Computed values

HSE06 + spin-orbit coupling run on C7H6CuIN4 (C2), electrons (remark: The electrons are so heavy that they may hop rather than move in bands, which the calculation assumes) finished: Seebeck coefficient at 300 K (doping 1e+18 per cm³) = -775 μV/K, Seebeck coefficient at 300 K (doping 1e+19 per cm³) = -576 μV/K, Seebeck coefficient at 300 K (doping 1e+20 per cm³) = -377 μV/K, Seebeck coefficient at 300 K (doping 1e+21 per cm³) = -167 μV/K